LaMnSi2 in Cmcm, No. 63, (001) face, slab thickness = 8.0 Å
functional: DFT-PBEsol
magnetization M: 0.5 μ_B/atom